First-principles data

InGaY2N4 in R3m, no. 160, uniaxially strained by +1.2% along [11-20] / r²SCAN / lattice constant c 34.79 Å / density 5.456 g/cm³ / mean distance to the nearest neighbour 2.116 Å / shortest distance from Ga to its first shell of neighbours 1.925 Å / longest distance from Ga to its first shell of neighbours 2.144 Å / mean transverse strain -0.396 %
SrO2 in Cmcm, no. 63, biaxial ε_∥ = +1%, (001) plane / r²SCAN / lattice constant c 4.874 Å / density 3.747 g/cm³ / mean distance to the nearest neighbour 1.843 Å / shortest distance from Sr to its first shell of neighbours 2.531 Å / longest distance from Sr to its first shell of neighbours 2.561 Å / strain normal to the (001) plane -0.390 %; vs lab value: unstrained SrO2 (I4/mmm): density 4.78 g/cm³